r2SCAN meta-GGA run on tetragonal YOsPO (P4/nmm, tetragonal) finished: reflectance (450 nm) = 37 %, reflectance (550 nm) = 43 %, reflectance (633 nm) = 40 %, reflectance (650 nm) = 39 %
r2SCAN meta-GGA run on tetragonal YCrMnSi₂ (I4̄m2, tetragonal) finished: formation energy = -0.61 eV/atom
r2SCAN+rVV10 run on tetragonal Rb₂NbBr₆ (I4/mmm, tetragonal) finished: mean Bader charge (Rb) = 0.87 e, mean Bader charge (Nb) = 1.97 e, mean Bader charge (Br) = -0.62 e
r2SCAN+rVV10 run on monoclinic Sr₂PdSb₂ (C2/m, monoclinic) finished: nearest neighbours (Pd–Sb) = 2.67 Å, nearest neighbours (Sr–Sb) = 3.21 Å
r2SCAN meta-GGA run on orthorhombic Mg₅RhPd₆ (Immm, orthorhombic) finished: field gradient Vzz (Rh) = -1.92 ×10²¹ V/m², field gradient's asymmetry (Rh) = 0.70
r2SCAN meta-GGA run on tetragonal LaNi₉Zn₂ (P4/mbm, tetragonal) finished: mean Bader basin volume (La) = 19.0 Å³, mean Bader basin volume (Ni) = 12.2 Å³, mean Bader basin volume (Zn) = 12.6 Å³
r2SCAN meta-GGA run on trigonal Ba₃Ca₂Au₄Zn₂ (P3̄m1, trigonal) finished: states at the Fermi level = 0.54 per eV per atom
r2SCAN meta-GGA run on rhombohedral Mg₃Rh₄Al (R3̄m, rhombohedral) finished: elastic constant (C11) = 255 GPa, elastic constant (C12) = 97.7 GPa, elastic constant (C13) = 90.4 GPa, elastic constant (C33) = 262 GPa, elastic constant (C44) = 74.3 GPa, elastic constant (C14) = -6.7 GPa